DFT results

At the DFT-r2SCAN level, the (110) surface of Mn3Sn [Fm-3m] shows a work function of 4.4 eV.
According to DFT-r2SCAN, antifluorite potassium oxide [No. 225] has a shear modulus of 14.8 GPa and a Young's modulus of 39 GPa.
According to DFT-r2SCAN, As2TeSe2 [No. 31] has a net moment of 0.0 μB per atom.
According to r2SCAN+rVV10, CaSb2F8 [C2] has a density of 4.48 g/cm³, an energy above competing phases of 49 meV/atom and a cohesive energy of 4.30 eV/atom.